crystal	space group	functional	result	experiment
LuNiGe₂	#63	r2SCAN meta-GGA	modulus of rigidity (G) 34.6 GPa; elastic modulus 94 GPa	-
mercury selenide	#148	r2SCAN meta-GGA	enthalpy of formation -0.2 eV/atom	HgSe (sphalerite, F-43m): formation enthalpy -59.413 kJ/mol (298 K)